Calculated properties

Task: estimate the r²SCAN result for GaF (space group Pbcm).
Answer: magnetic moment 0.00 μB/atom

Q: What does r²SCAN give for Y3Pt8Ga6 (space group P-6m2)?
A: The magnetic moment is 0.00 μB/atom.

Task: estimate the PBEsol result for Al₅GeP₄ (space group I4̄m2, #119).
Answer: magnetic moment 0.00 μB/atom

Task: estimate the r²SCAN result for CsBiWO₆ (space group Pnma, #62).
Answer: magnetic moment 0.00 μB/atom

Task: estimate the r²SCAN+rVV10 result for W₃TeS₅ (space group Cmc2₁, #36).
Answer: magnetic moment 0.00 μB/atom

Task: estimate the r²SCAN+U+rVV10 result for KMnO4 (space group Pnma).
Answer: magnetic moment 0.00 μB/atom

Task: estimate the HSE06 result for KGaP₂ (space group P2₁2₁2₁, #19).
Answer: magnetic moment 0.00 μB/atom

Q: What does r²SCAN give for Os2TiGe (space group Fm-3m)?
A: The magnetic moment is 0.00 μB/atom.